Simulation summary

* RuCoSi2 [P21]: DFT-PBE E_form -0.58 eV atom⁻¹
* Cs₃AuGe₄ [Pmmn, no. 59]: MACE-MPA-0 (machine-learned potential) E_form -0.29 eV atom⁻¹
* Ge2N2O [Cmc21]: RPBE (remark: doubtful: it includes the strain energy of another functional's geometry) E_form -0.28 eV atom⁻¹
* BiInSe₃ [C2/m, no. 12], two-dimensional crystal, 1-layer slab: PET-OMat-S+D3(BJ) (machine-learned potential) E_form -0.38 eV atom⁻¹
* TaPbSeS [P31m, no. 157]: PET-OMat-S (machine-learned potential) E_form -0.76 eV atom⁻¹
* Fe₂Co₂PdPtNi₂ [R3m, no. 160]: MACE-MPA-0 (machine-learned potential) E_form 0.02 eV atom⁻¹
* WMoS₂Se₂ [Cm, no. 8]: DFT (LDA) (remark: doubtful: it includes the strain energy of another functional's geometry) E_form -0.86 eV atom⁻¹
* HfGe₃Si₄O₁₆ [P1, no. 1]: DFT-PBEsol E_form -2.43 eV atom⁻¹
* Ga2TeSe [Cm]: PBE+D3(BJ) E_form -0.35 eV atom⁻¹
* Sc₂Ge₂SeS₄ [P3m1, no. 156]: DFT (LDA) (remark: doubtful: it includes the strain energy of another functional's geometry) E_form -1.18 eV atom⁻¹
* HfTh3Pd12 [P-3m1]: DFT-r2SCAN E_form -0.93 eV atom⁻¹
* WMoSeTe₃ [Pm, no. 6]: rev-vdW-DF2 E_form -0.26 eV atom⁻¹
* CoPtSi₄ [R3̄m, no. 166]: SevenNet-l3i5 (machine-learned potential) E_form -0.49 eV atom⁻¹
* TiWAl₄ [Amm2, no. 38]: SevenNet-l3i5 (machine-learned potential) E_form -0.27 eV atom⁻¹
* clinopyroxene MgGeO3 [C2/c]: PBE+D3(BJ) (remark: doubtful: it includes the strain energy of another functional's geometry) E_form -2.19 eV atom⁻¹; vs lab value: MgGeO3 (phase not stated): formation enthalpy -1208.3 kJ/mol, or -2.5046 eV/atom (298 K)
* CuSnO₂ [P4mm, no. 99]: SevenNet-l3i5 (machine-learned potential) (remark: doubtful: it includes the strain energy of another functional's geometry) E_form -0.85 eV atom⁻¹